Calculated properties

GW (G0W0@LDA) run on PbTiO2S [P4mm, No. 99] finished: theoretical band gap = 2.14 eV
Stillinger-Weber (force field) run on Cd3HgS4 [P3m1], +1% uniaxial strain along [11-20] finished: volume = 25.0 Å³/atom